Task: estimate the ωB97X-D3(BJ) result for the activated complex of the gas-phase reaction in which Si$_2$Cl$_6$ silylates YCl$_3$ to yield Y(SiCl$_3$)Cl$_2$ and SiCl$_4$ (singlet PES).
Answer: bond-forming Si···Cl distance 2.07 Å and Mayer bond order of the forming Si-Cl bond 1.08

Task: estimate the ωB97X-D3(BJ) result for the association complex formed by RhCl(PF3)2 and SiH(CH3)3 in the gas phase before they exchange ligands to yield RhH(PF3)2 and SiCl(CH3)3 (multiplicity = 1).
Answer: Si–Cl separation for the bond created by the reaction 3.43 Å and Mayer bond index of the Si-Cl bond that the reaction creates 0.03

Q: What does ωB97X-D3(BJ) give for the transition state of the gas-phase ligand exchange ReCl5 + SiH(CH3)3 → ReHCl4 + SiCl(CH3)3 (triplet path)?
A: The bond-forming Si···Cl distance is 2.53 Å and the Mayer bond order of the forming Si-Cl bond is 0.45.

Task: estimate the ωB97X-D3(BJ) result for the transition state of the gas-phase abstraction SiH2Cl2 + GeH3 → SiH2Cl + GeH3Cl (doublet path).
Answer: bond-breaking Si···Cl distance 2.51 Å, Si-Cl Mayer bond order (breaking bond) 0.48, bond-forming Ge···Cl distance 2.44 Å and Mayer bond order of the forming Ge-Cl bond 0.54